{"formula": "AuNTi3", "sg": "Pm-3m, No. 221", "case": "neutral Au vacancy (V_Au), 35-atom host supercell, chemical potentials taken from the elemental phases", "xc": "MACE-MPA-0 (machine-learned potential)", "formation energy [eV]": 3.18}
{"formula": "AsCaCu", "sg": "P31m, No. 157", "case": "neutral Cu-on-As antisite (Cu_As) (next to 3 Ca and 6 Cu), 27-atom host supercell, chemical potentials taken from the elemental phases", "xc": "r2SCAN+D4", "formation energy [eV]": 2.40}
{"formula": "Cu3IrMg2", "sg": "R-3m, No. 166", "case": "neutral interstitial B atom (B_i), 24-atom host supercell, chemical potentials taken from the elemental phases", "xc": "rSCAN", "remark": "doubtful: it includes the strain energy of another functional's geometry", "formation energy [eV]": 0.96}
{"formula": "BIr", "sg": "P63/mmc, No. 194", "case": "neutral B vacancy (V_B), Ir-rich environment, 32 atoms per supercell", "xc": "r²SCAN", "formation energy [eV]": 0.16}